{"compound": "hydrogenated amorphous silicon carbonitride (SiCN:H) with 21% H (modelled as Si46N32C26H28)", "system": "one CH4 molecule, at one cell's lowest site, centred 2.46 Å from the nearest atom of the undisturbed glass, closest contact H to H 2.21 Å, at rest", "method": "r2SCAN+rVV10", "remark": "the glass is a bond-switching model; for the intact gas, which may also react with the glass", "harmonic wavenumber of the guest with the glass held still (7th highest mode) [cm-1]": 1330, "harmonic wavenumber of the guest with the glass held still (8th highest mode) [cm-1]": 1310, "harmonic wavenumber of the guest with the glass held still (9th highest mode) [cm-1]": 1300, "harmonic wavenumber of the guest with the glass held still (10th highest mode) [cm-1]": 270, "harmonic wavenumber of the guest with the glass held still (11th highest mode) [cm-1]": 200, "harmonic wavenumber of the guest with the glass held still (12th highest mode) [cm-1]": 170}
{"compound": "InGaZnO4 (amorphous, bare surface)", "system": "N atom (bonded to 2 C and Hf) of intact adsorbed HfCp(NMe2)3, coverage 0.86 × 10¹⁴ cm⁻²", "method": "HSE06 ΔSCF on r2SCAN+rVV10 geometries", "remark": "not checked against measurements; one small patch, and a learned potential made the glass", "core-level N 1s binding-energy shift (relative to N bonded to 2 C and Hf in gaseous HfCp(NMe2)3) [eV]": 0.60}
{"compound": "amorphous ternary oxide containing indium and gallium in a mole ratio of 1 to 2", "system": "In atom (bonded to 5 O at 2.04 to 2.19 Å), non-defective cell, melt-quench realization 2", "method": "r²SCAN", "remark": "such values missed their lab check, which had only other elements; a learned potential made the glass", "quadrupole coupling C_Q of ¹¹⁵In [MHz]": 323, "field-gradient asymmetry η": 0.62}
{"compound": "brookite TiO2:Bi (2 Bi_Ti + 1 V_O per 16 f.u.)", "system": "energetically preferred among sampled configurations, mechanically free", "method": "HSE06 on r2SCAN+rVV10 geometries", "remark": "the same calculation in r2SCAN+rVV10 missed its lab check; the rutile cell can't hold a distortion that may lower it; these methods wrongly put other TiO2 phases below rutile; the brookite cell's phonons weren't tested", "energy relative to the rutile phase [meV per formula unit]": -76.3}
{"compound": "Ru(dmbd)(CO) adsorbed on Ru(10-11)", "system": "dmbd: 2,3-dimethylbutadiene", "method": "r2SCAN+rVV10//rev-vdW-DF2", "remark": "the same calculation in rev-vdW-DF2 missed its lab check", "formation energy (against Ru(s), CH4(g), H2O(g) and H2(g)) [eV]": 4.98}
{"compound": "pseudomorphically strained Ti thin film on an adsorbate-free Ta-terminated θ-TaN(0001) substrate", "method": "rev-vdW-DF2", "remark": "the same calculation in r2SCAN+rVV10 missed its lab check on wetting", "energy per atom to add monolayer 1 from the unstrained bulk metal (negative if it wets) [eV]": -0.35, "energy per atom to add monolayer 2 from the unstrained bulk metal [eV]": 0.01, "energy per atom to add monolayer 3 from the unstrained bulk metal [eV]": 0.06, "change in surface energy from the first monolayer, against the bulk metal [J/m²]": -0.76, "binding energy per atom of the first monolayer against free atoms (positive if bound) [eV]": 5.74}
{"compound": "wurtzite Al0.67Sc0.33N alloyed with Ga at 16.7% of the cation sites", "system": "(0001)-oriented film at +2% biaxial strain, single Al24Sc16Ga8N48 special quasirandom structure", "method": "r2SCAN+rVV10", "mean Born effective charge of N (perpendicular to c) [e]": -2.78, "mean Born effective charge of N (along c) [e]": -3.00}
{"compound": "elemental silicon-I", "system": "vanadium interstitial, charge 0, spin 5/2, about Td symmetry, nucleus: Si with 4 Si at 2.35 to 2.40 Å and 1 V at 2.72 Å, 2.72 Å from the atom with the most spin, mean of 6 alike", "method": "HSE06", "remark": "the ground state is unsure; rough, as it's sensitive to the k-mesh; the isotropic part lacks core polarization", "isotropic ²⁹Si hyperfine coupling a [MHz]": 6.79, "axial ²⁹Si hyperfine coupling b (A∥ = a + 2b) [MHz]": -1.53}
{"compound": "NH2/NH-terminated a-Si3N4 with 3.4 HCl/nm² adsorbed (rearranged structure)", "system": "A = 1.16 nm² per surface cell", "method": "r2SCAN+rVV10", "remark": "a rebuilt layer, which a real surface needn't reach; one patch of a glass that a learned potential made", "highest occupied level of the slab's upper half (relative to vacuum) [eV]": -5.80, "lowest unoccupied level of the slab's upper half (relative to vacuum) [eV]": -1.37}
{"compound": "unmodified copper (100)", "system": "ordered monolayer of the carboxylic acid C5H10O2 (R-COOH → RCOO* + ½ H2, R = butyl), grafting density 3.94 molecules/nm², 1 per simulation cell", "method": "r2SCAN+rVV10 on rev-vdW-DF2 geometries", "remark": "not checked against measurements", "reaction energy per molecule (from the uncoated surface and the gas, negative if favourable) [eV]": -1.49, "work function of the uncoated surface [eV]": 4.66}
{"compound": "RuAl", "space_group": "Pm-3m", "system": "Zn on Al's site", "method": "r²SCAN", "Bader charge of Zn [e]": 0.30, "magnetic moment of Zn [μB]": 0.0, "relaxation volume [Å³]": 0.1, "shortest Zn-Ru distance [Å]": 2.58, "shortest Zn-Al distance [Å]": 2.99}
{"compound": "Mg on Ta's site in amorphous Ta50Si20N30", "system": "mean over sites", "method": "RPBE on r2SCAN geometries", "remark": "not checked against measurements; a learned potential made the glass", "substitution energy (against bulk Mg and bulk Ta) [eV]": 0.72}
{"compound": "gas-phase reaction Al(CH3CH(CH2)CH3)2(Me-amd) → Al(CH3CH(CH2)CH3)(Me-amd)(CH2) + CH3CHCH3", "system": "Me-amd: N,N'-dimethylacetamidinate", "method": "ωB97M-V//PBE0-D3(BJ)", "remark": "not checked against measurements", "reaction enthalpy at 298 K [kJ/mol]": 343.6}
{"compound": "gas-phase dissociative ionization e⁻ + AlMe2(SMe) → AlMe(SMe)⁺ + CH3 + 2 e⁻", "method": "PBE0-D3(BJ)//ωB97X-D3(BJ)", "remark": "not checked against measurements", "thermochemical threshold energy at 0 K [eV]": 9.90}
{"compound": "an O vacancy near the interface of amorphous HfO2 on amorphous In3GaZn2O8", "system": "2.8 Å into the amorphous In3GaZn2O8 from interface 2, at a site bonded to 3 In + 1 Zn", "method": "HSE06", "remark": "one site in one model; the glass itself may hold the carrier; a lower structure may be missing; this method missed its lab check", "transition level above valence band of amorphous In3GaZn2O8 (+2/0) [eV]": 2.21, "transition level below conduction band of amorphous In3GaZn2O8 (+2/0) [eV]": 0.05, "transition level above valence band of amorphous HfO2 (+2/0) [eV]": 2.28, "transition level below conduction band of amorphous HfO2 (+2/0) [eV]": 3.27}
{"compound": "a free-standing (100) film of 9 cation layers cut from anatase (I41/amd) TiO2", "system": "bare", "method": "PBEsol on r2SCAN+rVV10 geometries", "remark": "not checked against measurements", "surface energy (mean of both faces) [J/m2]": 0.7, "magnitude of the difference between its faces' vacuum levels [eV]": 0.01}
{"compound": "Sn substituting for one Ir atom at a depth of 4.4 Å in Ir(111)", "method": "BEEF-vdW on rescaled rev-vdW-DF2 geometries", "remark": "the same calculation in rev-vdW-DF2 missed its lab check on pure metals", "substitution energy (Sn taken from solid α-Sn, Ir returned to solid Ir) [eV]": 0.70}
{"compound": "baddeleyite-type hafnium dioxide", "system": "boron interstitial, net magnetization 1 μB (q = -2), 0 μB (q = -3), metastable geometry for q = -3", "method": "HISS", "remark": "one charge is never the lowest (negative U); this method missed its lab check", "transition level above valence band (-2/-3) [eV]": 5.54, "transition level below conduction band (-2/-3) [eV]": 1.03}
{"compound": "dried amorphous SiO2, with strained, exposed Si and 1.4 free OH per nm²", "system": "reaction O-H* + HfCl4 → O-HfCl3* + HCl, 1.45 nm² cell", "method": "r2SCAN+rVV10", "remark": "not checked against measurements; one patch of a glass that a learned potential made; the slab has a lower form", "reaction energy (from the separated reactants to the adsorbed products) [eV]": -0.81, "reaction energy (from the separated reactants to the separated products) [eV]": -0.32, "desorption energy of the gaseous product [eV]": 0.49}
{"compound": "Si2Cl6 adsorbed on hydroxylated hexagonal La2O3(0001), with 10.0 OH per nm²", "system": "coverage 0.83 per nm², reacted: split into Si2Cl5 (on O) and Cl (on La), 1 Si-Cl bond opened", "method": "ωB97M-V//r2SCAN+rVV10", "remark": "not checked against measurements; one of several forms of this termination; the surface is metastable, as it has a lower form; other products may be lower", "reactive adsorption energy from the gas (negative if exothermic) [eV]": -3.26}
{"compound": "OBO adsorbate on Rh(211)", "method": "r2SCAN+rVV10//rev-vdW-DF2", "remark": "the same calculation in rev-vdW-DF2 missed its lab check; the slab's lower magnetic state isn't used", "formation energy (against H2O(g), BH3(g) and H2(g)) [eV]": -3.32}
{"compound": "shorted capacitor of wurtzite Al0.67Sc0.33N (0001) on Ti-ended TiN(111) and under Al(111)", "system": "8 cation planes thick, ordered alloy with zigzag chains of the rarer cation, rock-salt TiN and fcc Al strained to fit the film, abrupt single-domain model, polarized away from the top interface", "method": "r2SCAN+rVV10", "remark": "the same calculation in HSE06 missed its lab check; the bottom electrode is strained by up to 5.6%; an electrode reconstructed", "electron barrier (interface that the polarization points away from) [eV]": 1.14, "electron barrier (interface that the polarization points toward) [eV]": 1.83, "hole barrier (interface that the polarization points away from) [eV]": 2.31, "hole barrier (interface that the polarization points toward) [eV]": 1.62}
{"compound": "amorphous In-Ga-Zn oxide (In:Ga:Zn = 2:1:2)", "system": "O atom (bonded to 3 In and 1 Ga at 1.82 to 2.31 Å), defect-free, quenched sample 3", "method": "HSE06 on r2SCAN geometries", "remark": "such values missed their lab check; a learned potential made the glass", "quadrupole coupling C_Q of ¹⁷O [MHz]": -2.41}
{"compound": "bixbyite In2O3", "space_group": "Ia-3", "system": "C on O's site next to F on O's site, in its lowest form at each charge", "method": "r²SCAN", "remark": "its two charges lie on unlike sites or axes; one charge would lose its carrier to a band; not checked against measurements", "transition level above valence band (+1/-1) [eV]": 1.75, "pressure coefficient of the transition level's height above the valence band (+1/-1) [meV/GPa]": 10, "pressure coefficient of the transition level's depth below the conduction band (+1/-1) [meV/GPa]": 24}
{"compound": "Cr/Mo(110) (single adatom)", "method": "PBEsol", "remark": "the same calculation in r2SCAN+rVV10 missed its lab check on barriers; functionals disagree on its spin", "hopping diffusion barrier in the easiest direction [eV]": 0.393}
{"compound": "rutile TiO2 with 1 Mg for Ti and 1 O vacancy in 8 formula units", "system": "lowest arrangement found, (001) film at -2% biaxial strain, space group Cm, the ideal rutile cell's axes a ≤ b, single domain at 0 K and fixed strain", "method": "r2SCAN+rVV10 with PBEsol's Born charges and ε∞", "remark": "this method missed its lab check; the cell is polar, so this may be a frozen ferroelectric's response; undoped rutile TiO2 comes out much too soft", "permittivity between fields of ±1 MV/cm (normal to the film)": 80.4, "polarization induced by 1 MV/cm (normal to the film, in the stiffer sense) [μC/cm²]": 6.91, "energy density stored at 1 MV/cm (normal to the film, in the stiffer sense) [J/cm³]": 3.34}
{"compound": "cyclo[C(CH2CH3)(SiH3)CHCHCHCH] on the Ni termination of δ-Ni2Si(100) (cell axes b < a < c)", "method": "rev-vdW-DF2", "remark": "this method missed its lab check on binding energies", "harmonic free energy of adsorption at 10 Pa (200 °C) [eV]": -1.56, "harmonic free energy of adsorption at 10 Pa (300 °C) [eV]": -1.24, "harmonic free energy of adsorption at 10 Pa (400 °C) [eV]": -0.93}
{"compound": "Ti_3 adsorbed on a 2D h-BN monolayer", "system": "lowest-energy non-flat-lying structure", "method": "r2SCAN+rVV10", "shortest Ti-Ti distance within the cluster [Å]": 2.23, "shortest distance to a surface B atom [Å]": 2.19, "net Bader charge on the cluster [e]": 0.84, "net Hirshfeld spin moment on the cluster [μB]": 3.8, "adhesion energy against the free cluster frozen in this shape (positive if bound) [eV]": 1.45}
{"compound": "hexagonal Co6ZrGe6", "space_group": "P6/mmm", "system": "relaxed using the r2SCAN functional", "method": "HSE06 + Boltzmann transport with a constant mean free path", "remark": "the same calculation in r2SCAN missed its lab check; so anisotropic that a polycrystal's value can lie far from the mean", "apparent carrier density from the size of the mean Hall coefficient at 295 K [×10²² cm⁻³]": 3.32, "Hall mobility at 295 K per nm of mean free path [cm²/(V s)]": 1.21}
{"compound": "α-gallium(III) nitride", "system": "substitutional iron impurity at the gallium site neighboring a nitrogen vacancy, charge +3, spin 5/2, about C3v symmetry, nucleus: Ga with 4 N at 1.93 to 2.08 Å, 4.41 Å from the atom with the most spin", "method": "r2SCAN on HSE06 geometries", "quadrupole coupling eQVzz/h of ⁶⁹Ga [MHz]": 30.1, "net spin on the atom (in its Voronoi cell) [electrons]": 0.021}
{"compound": "cleavage of the HfFCl2–Cl bond in gas-phase HfFCl3", "method": "ωB97M-V//ωB97X-D3(BJ)", "remark": "not checked against measurements", "bond dissociation energy at 0 K [eV]": 5.26}
{"compound": "pristine m-WO3(001)", "system": "ordered monolayer of the thiol C4H10S (R-SH → RS* + H*, R = butyl, H* on a surface anion)", "method": "rev-vdW-DF2", "remark": "this kind of calculation missed its lab check; at one density or more, protons moved, so the layer isn't quite the equation's product", "packing density with the lowest energy per molecule (out of 1.84 and 3.69) [molecules/nm²]": 3.69}